DFT results

[MACE-MPA-0 (machine-learned potential)] CuAlSnTe4 [I-4]: compression modulus = 28 GPa
[MACE-MPA-0 (machine-learned potential)] NbFe4Pd [F-43m]: compression modulus = 188 GPa
[DFT-PBEsol] RbMgSbBr6 [P312]: compression modulus = 13 GPa
[DFT-HSE06] Rh3Sn [Pm-3m]: compression modulus = 230 GPa
[rVV10] CuNCO [Cmcm]: compression modulus = 25 GPa
[SevenNet-0 (machine-learned potential)] Y2NiP [Amm2]: compression modulus = 82 GPa
[SevenNet-l3i5+D3(BJ) (machine-learned potential)] ScSeCl [Pmmn]: compression modulus = 35 GPa
[MACE-MPA-0 (machine-learned potential)] MgLu3N [Pm-3m]: compression modulus = 92 GPa
[rVV10] Pb3Sb2S4Te2 [R-3m]: compression modulus = 43 GPa
[DFT-PBEsol] SrMgIn2 [Fm-3m]: compression modulus = 37 GPa
[DFT-PBEsol] HfTaC2 [Pmmn]: compression modulus = 296 GPa
[PET-MAD-S 1.6 (machine-learned potential)] CaHg3F8 [Pm-3m]: compression modulus = 98 GPa
[MACE-MPA-0 (machine-learned potential)] Ti2ZnGa [I4/mmm]: compression modulus = 120 GPa
[DFT-PBEsol] LiMgTlO3 [Imm2]: compression modulus = 105 GPa
[r²SCAN+rVV10] In2SnCl2Br2 [C2/m]: compression modulus = 20 GPa
[HSE06+D3(BJ)] WMoS2Se2 [P-6m2]: compression modulus = 74 GPa
[HSEsol] MgNbCo2 [P4/mmm]: compression modulus = 103 GPa
[PET-OMat-S (machine-learned potential)] Nb3CuRh2 [C2/m]: compression modulus = 197 GPa
[PET-OMAD-S+D3(BJ) (machine-learned potential)] KLiMgTe2 [P3m1]: compression modulus = 27 GPa
[GAM] Rb2Zn2AsSb [P-6m2]: compression modulus = 22 GPa
[DFT-PBEsol] ZrCo3B [Pm-3m]: compression modulus = 230 GPa
[DFT-r2SCAN] ordered In0.5Ga0.5Se [R3m]: compression modulus = 29 GPa
[DFT (LDA)] AuAgBr6 [P312]: compression modulus = 47 GPa
[DFT-PBEsol] Y2ScAg [P4mm]: compression modulus = 55 GPa